Q: What does r2SCAN give for the (331) surface of NiCuAl2 (space group Fm-3m) (no spin)?
A: The work function φ is 4.6 eV.

Task: estimate the r2SCAN result for a (01-12) slab of rhombohedral NiCoSi4 (space group R-3m) (spin polarization neglected).
Answer: work function φ 5.0 eV

Q: What does r2SCAN give for the (02-21) surface of V2Mo3 (space group R-3m)?
A: The work function φ is 4.0 eV.

Q: What does r2SCAN give for the (10-10) surface of Sc4Zr2Tc3Al3 (space group P-3m1)?
A: The work function φ is 3.6 eV.